{"compound": "Pd4Ti2Zn", "space_group": "I4/mmm, tetragonal", "system": "slab: large", "method": "r2SCAN meta-GGA", "remark": "+0.87 eV on another face", "ΔE(H*) − ΔE(OH*) computed with r2SCAN [eV]": 0.12}
{"compound": "ordered OsSb0.5P3.5(111) surface", "space_group": "P1, triclinic", "method": "r²SCAN+rVV10", "remark": "may be polar", "specific surface energy [J/m^2]": 1.02}
{"compound": "Pd9Zn9Si2", "space_group": "P4/mmm", "method": "r2SCAN meta-GGA", "mean atomic volume [Å³/atom]": 13.9}
{"compound": "Hf3MgN", "space_group": "Cmcm, orthorhombic", "method": "r2SCAN meta-GGA", "shear elastic modulus [GPa]": 78, "Young modulus [GPa]": 194}
{"compound": "chalcopyrite As2MgSn", "space_group": "I-42d, tetragonal", "method": "r2SCAN meta-GGA", "mean atomic volume [Å³/atom]": 27.6}
{"compound": "Ag2CuPO4", "space_group": "P1", "method": "HSE06 hybrid DFT", "calculated band gap [eV]": 1.72}
{"compound": "Tm2ZrNi2", "space_group": "P-1", "method": "r2SCAN meta-GGA", "bulk modulus [GPa]": 83}
{"compound": "Co3Pa", "space_group": "P63/mmc, hexagonal", "method": "r2SCAN meta-GGA", "magnetic moment per atom [Bohr magnetons per atom]": 0.43}